wurtzite CdS (P63mc), temperature: 300
functional: GGA-PBEsol
lattice thermal conductivity in its best direction at 300 K by the Boltzmann equation in PBEsol: 13.40 W/(m K)
mean lattice thermal conductivity with one isotope of each element at 300 K by the Boltzmann equation in PBEsol: 13.15 W/(m K)
share of the heat-carrying phonons' scattering that is by four-phonon collisions at 300 K by the Boltzmann equation in PBEsol: 37.8 %
free path beyond which half of the heat is carried at 300 K by the Boltzmann equation in PBEsol: 136.9 nm
lattice thermal conductivity along a at 300 K by the Boltzmann equation in PBEsol: 12.22 W/(m K)
lattice thermal conductivity along b at 300 K by the Boltzmann equation in PBEsol: 12.22 W/(m K)
expt.: thermal conductivity = 14 W/(m K) (greenockite, in the basal plane)

AgScSe$_{2}$ (P-3m1), temperature: 300
functional: GGA-PBEsol
lattice thermal conductivity in its best direction at 300 K by the Boltzmann equation in PBEsol: 1.34 W/(m K)
mean lattice thermal conductivity with one isotope of each element at 300 K by the Boltzmann equation in PBEsol: 1.19 W/(m K)
share of the heat-carrying phonons' scattering that is by four-phonon collisions at 300 K by the Boltzmann equation in PBEsol: 21.4 %
free path beyond which half of the heat is carried at 300 K by the Boltzmann equation in PBEsol: 2.2 nm
lattice thermal conductivity along a at 300 K by the Boltzmann equation in PBEsol: 1.34 W/(m K)
lattice thermal conductivity along b at 300 K by the Boltzmann equation in PBEsol: 1.34 W/(m K)

BaCu$_{2}$O$_{2}$ (I4$_{1}$/amd), temperature: 300
functional: GGA-PBEsol
lattice thermal conductivity in its best direction at 300 K by the Boltzmann equation in PBEsol: 2.25 W/(m K)
mean lattice thermal conductivity with one isotope of each element at 300 K by the Boltzmann equation in PBEsol: 2.10 W/(m K)
share of the heat-carrying phonons' scattering that is by four-phonon collisions at 300 K by the Boltzmann equation in PBEsol: 21.8 %
free path beyond which half of the heat is carried at 300 K by the Boltzmann equation in PBEsol: 7.8 nm
lattice thermal conductivity along a at 300 K by the Boltzmann equation in PBEsol: 2.25 W/(m K)
lattice thermal conductivity along b at 300 K by the Boltzmann equation in PBEsol: 2.25 W/(m K)

Tm$_{3}$Sc$_{2}$Al$_{3}$O$_{12}$ (Ia-3d), temperature: 300, grain: 20
functional: GGA-PBEsol
lattice thermal conductivity in its best direction at 300 K by the Boltzmann equation in PBEsol: 3.99 W/(m K)
mean lattice thermal conductivity with one isotope of each element at 300 K by the Boltzmann equation in PBEsol: 4.04 W/(m K)
share of the heat-carrying phonons' scattering that is by four-phonon collisions at 300 K by the Boltzmann equation in PBEsol: 4.2 %
free path beyond which half of the heat is carried at 300 K by the Boltzmann equation in PBEsol: 87.6 nm
lattice thermal conductivity along a at 300 K by the Boltzmann equation in PBEsol: 3.99 W/(m K)
lattice thermal conductivity along b at 300 K by the Boltzmann equation in PBEsol: 3.99 W/(m K)